Calculated properties

At the DFT-r2SCAN level, CTa (space group Fm-3m, #225) (fully relaxed (001)[110] shear deformation) (remark: this method missed its lab check; in r2SCAN an instability sets in before the peak) shows an ideal shear strength (first maximum of the true stress) of 37.1 GPa and an ideal-strength-to-shear-modulus ratio of 0.194.

According to DFT-PBEsol, Al2Pt (space group Fm-3m, #225) (fluorite phase, (001)[110] shear deformation with the remaining strain components free to relax) (remark: the same calculation in r2SCAN missed its lab check; in r2SCAN an instability sets in before the peak; the crystal gives way abruptly) has an ideal shear strength (first maximum of the true stress) of 9.31 GPa.

According to DFT-PBEsol, InP (space group P63mc, #186) (wurtzite, (0001)[2-1-10] shear, all other stress components relaxed) (remark: the same calculation in r2SCAN missed its lab check) has an ideal shear strength (first maximum of the true stress) of 4.98 GPa.

At the RPBE level, Os (space group P63/mmc) (in shear on (0001) along [2-1-10], other stresses relaxed) (remark: the same calculation in r2SCAN missed its lab check; in r2SCAN an instability sets in before the peak) shows an ideal shear strength (first maximum of the true stress) of 24.7 GPa.

At the DFT-r2SCAN level, GaSb (space group F-43m, #216) (fully relaxed (111)[1-10] shear deformation) (remark: this method missed its lab check) shows an ideal shear strength (first maximum of the true stress) of 4.77 GPa and an ideal-strength-to-shear-modulus ratio of 0.167.

According to DFT-r2SCAN, HfSi2 (space group Cmcm, #63) (C49 phase (c < a < b setting), (010)[100] shear, remaining stress components relaxed to zero) (remark: this method missed its lab check) has an ideal shear strength (first maximum of the true stress) of 15.8 GPa and an ideal-strength-to-shear-modulus ratio of 0.133.

At the DFT-PBEsol level, BN (space group P63mc, #186) (wurtzite, (0001)[2-1-10] shear, all other stress components relaxed) (remark: the same calculation in r2SCAN missed its lab check) shows an ideal shear strength (first maximum of the true stress) of 72.7 GPa.

At the DFT-r2SCAN level, AlNi3 (space group Pm-3m, #221) (AuCu₃-type structure, shear strain on (111) in [1-10], with all other stresses allowed to relax) (remark: the same calculation in PBEsol missed its lab check) shows an ideal shear strength (first maximum of the true stress) of 6.73 GPa.

According to HSE06 on r2SCAN geometries, ZnS (space group P63mc) (wurtzite structure, in shear on (0001) along [1-100], other stresses relaxed) (remark: the same calculation in r2SCAN missed its lab check) has an estimated ideal shear strength (ISS) at the peak strain from r2SCAN of 6.01 GPa.

According to DFT-r2SCAN, Al3Pd2 (space group P-3m1, #164) (D5_13, shear on the (10-11) plane in the [-12-10] direction, remaining stresses relaxed to zero) (remark: this method missed its lab check; the indices depend on the axes' setting, which may be turned 180° about c from the usual one; in r2SCAN an instability sets in before the peak) has an ideal shear strength (first maximum of the true stress) of 14.1 GPa and an ideal-strength-to-shear-modulus ratio of 0.178.

According to DFT-r2SCAN, AlAs (space group F-43m) (in shear on (001) along [100], other stresses relaxed) (remark: this method missed its lab check) has an ideal shear strength (first maximum of the true stress) of 14.7 GPa and an ideal-strength-to-shear-modulus ratio of 0.252.

According to RPBE, an ordered alloy with As on 1 of 16 Ge sites in Ge (space group Fd-3m, #227) (neutral Ge15As supercell, space group F-43m, (111)[11-2] shear, all other stress components relaxed) (remark: not checked against measurements; earlier instabilities weren't tested) has an ideal shear strength (first maximum of the true stress) of 4.31 GPa, an engineering shear strain γ_m corresponding to the stress maximum of 31.5 % and an ideal shear strength change (τ_alloy − τ_host)/τ_host of -12.7 %.

According to RPBE, AlRh (space group Pm-3m, #221) (fully relaxed (110)[001] shear deformation) (remark: the same calculation in r2SCAN missed its lab check; in r2SCAN an instability sets in before the peak) has an ideal shear strength (first maximum of the true stress) of 14.5 GPa.

At the DFT-r2SCAN level, CaO (space group Fm-3m) (in shear on (001) along [110], other stresses relaxed) (remark: this method missed its lab check) shows an ideal shear strength (first maximum of the true stress) of 13.6 GPa and an ideal-strength-to-shear-modulus ratio of 0.171.

According to HSE06 on r2SCAN geometries, BAs (space group F-43m) (under a constant hydrostatic tension of 2 GPa, in shear on (111) along [11-2], other stresses relaxed, stress and strain counted from the hydrostatic state) (remark: not checked against measurements; another distortion may set in much earlier) has an estimated ideal shear strength (ISS) at the peak strain from r2SCAN of 21.6 GPa.

According to DFT-PBEsol, W (space group Pm-3n, #223) (A15 structure, (011)[100] shear, all other stress components relaxed) (remark: the same calculation in r2SCAN missed its lab check) has an ideal shear strength (first maximum of the true stress) of 20.2 GPa.